DFT results

formula; system; theory; remark; harm. freq. [cm-1]
amorphous SiO2 with 4.1 OH per nm²; "band of the bend of OH bonded to Si (mixed with the motion of the slab's own bonds; the 3rd highest in wavenumber of 3 such; one mode per cell) at the reacting site before the step O-H* + O-Hf(OH)3* → (O)2Hf(OH)2* + H2O (earlier: HfCl4 binds at O-H and loses Cl as HCl, then H2O replaces the grafted group's Cl with OH, releasing HCl (three times)), 1.5 nm² cell"; rev-vdW-DF2; "such values missed their lab check in r2SCAN+rVV10; one small patch, and a learned potential made the glass"; 837